First-principles data

We ran DFT-PBEsol on SrCd5 (No. 191) and found that its formation energy per atom is -0.19 eV atom⁻¹.
We ran DFT-r2SCAN on MoNbCN (No. 11) and found that its formation energy per atom is -0.54 eV atom⁻¹.
When ZrNbSe2Te2 (No. 10) is calculated with rev-vdW-DF2, the formation energy per atom is -0.93 eV atom⁻¹.
When Ti3Ag5 (Amm2) is calculated with DFT-PBEsol, the formation energy per atom is 0.08 eV atom⁻¹.